{"compound": "RbSr₂Ca₃ intermetallic", "space_group": "P4/mmm", "method": "DFT (r2SCAN)", "density of states within about 0.2 eV of the Fermi energy [states/eV per atom]": 1.095}
{"compound": "Ag₂CuAl intermetallic", "space_group": "Imm2", "system": "using the Ag₂CuIn cell parameters", "method": "hybrid DFT (HSE06)", "density of states within about 0.2 eV of the Fermi energy [states/eV per atom]": 0.272, "average electron speed at the Fermi level [10⁵ m/s]": 13.00}
{"compound": "Co₄Cu₅ intermetallic", "space_group": "I4/mmm", "system": "using the Co₄Pt₅ cell parameters", "method": "DFT (LDA)", "density of states within about 0.2 eV of the Fermi energy [states/eV per atom]": 1.081, "spin polarization near the Fermi level [%]": -69.39, "maximum local spin moment [μB]": 1.691}
{"compound": "HfMoS3Te", "space_group": "P3m1", "method": "rVV10", "density of states within about 0.2 eV of the Fermi energy [states/eV per atom]": 0.351, "isotropic shear modulus μ (Hill approximation) [GPa]": 22.02, "aggregate Young's modulus Y (VRH) [GPa]": 57.28, "elastic tensor component C11 [GPa]": 141.2, "elastic tensor component C12 [GPa]": 55.94, "elastic tensor component C13 [GPa]": 12.72}
{"compound": "Y3RuAl3Sn2", "space_group": "P-62m", "method": "hybrid DFT (HSE06)", "density of states within about 0.2 eV of the Fermi energy [states/eV per atom]": 0.205}
{"compound": "zirconium arsenide Zr₂As", "space_group": "I4/mmm", "method": "SOGGA11", "density of states within about 0.2 eV of the Fermi energy [states/eV per atom]": 0.598}
{"compound": "HfAgGa₂ intermetallic", "space_group": "P4/mmm", "method": "rSCAN", "density of states within about 0.2 eV of the Fermi energy [states/eV per atom]": 0.301, "average electron speed at the Fermi level [10⁵ m/s]": 7.597}
{"compound": "Zr₃NbPd₂ intermetallic", "space_group": "P4/mmm", "method": "DFT (r2SCAN)", "density of states within about 0.2 eV of the Fermi energy [states/eV per atom]": 1.093, "directionally averaged bare plasma frequency [eV]": 4.681, "intraband plasma frequency ωp (E ∥ ab) [eV]": 4.862, "bare c-axis plasma frequency ωp,c [eV]": 4.296, "direction-averaged resistivity scaling figure of merit (ρ0λ) [10⁻¹⁶ Ω m²]": 8.980, "basal-plane resistivity scaling figure of merit (ρ0λ) [10⁻¹⁶ Ω m²]": 8.087}
{"compound": "strontium nickel silicide SrNiSi", "space_group": "P4/nmm", "system": "(001) in-plane biaxial strain of +1%", "method": "DFT (r2SCAN)", "density of states within about 0.2 eV of the Fermi energy [states/eV per atom]": 0.594, "strain energy per atom [meV per atom]": 1.753, "average of the two in-plane principal stresses (tension taken as positive) [GPa]": 0.925}
{"compound": "tantalum(IV) selenide", "space_group": "R3̄m", "system": "+2.25% shear deformation between [11̄00] and [112̄0]", "method": "rVV10", "density of states within about 0.2 eV of the Fermi energy [states/eV per atom]": 0.584, "average electron speed at the Fermi level [10⁵ m/s]": 4.660, "strain energy per atom [meV per atom]": 1.805, "shear stress [GPa]": 1.079}
{"compound": "Nb₂Hf₂CN₂", "space_group": "Imm2", "method": "SG4", "density of states within about 0.2 eV of the Fermi energy [states/eV per atom]": 0.388}
{"compound": "ordered In₀.₅Ga₀.₅", "space_group": "P6̄m2", "method": "vdW-DF3-opt1", "density of states within about 0.2 eV of the Fermi energy [states/eV per atom]": 0.444, "average electron speed at the Fermi level [10⁵ m/s]": 13.16}
{"compound": "BaMn₂Sn₂ intermetallic", "space_group": "I4/mmm", "method": "r2SCAN-L", "density of states within about 0.2 eV of the Fermi energy [states/eV per atom]": 0.308, "maximum local spin moment [μB]": 3.873}
{"compound": "MnCoPtNi", "space_group": "Pmmm", "system": "+0.75% biaxial strain in the (001) plane", "method": "DFT (PBEsol)", "density of states within about 0.2 eV of the Fermi energy [states/eV per atom]": 1.157, "average electron speed at the Fermi level [10⁵ m/s]": 2.613, "spin polarization near the Fermi level [%]": 30.18, "maximum local spin moment [μB]": 2.897, "strain energy per atom [meV per atom]": 1.438, "average of the two in-plane principal stresses (tension taken as positive) [GPa]": 2.517}
{"compound": "V₂CGe", "space_group": "P6₃/mmc", "method": "DFT (PBEsol)", "density of states within about 0.2 eV of the Fermi energy [states/eV per atom]": 0.657}
{"compound": "ScPdNi₄ intermetallic", "space_group": "F4̄3m", "system": "uniaxial strain ∥ [110]: -3%", "method": "hybrid DFT (HSE06)", "density of states within about 0.2 eV of the Fermi energy [states/eV per atom]": 0.736, "strain energy per atom [meV per atom]": 7.356, "longitudinal stress in uniaxial tension (+) or compression (−) [GPa]": -6.688}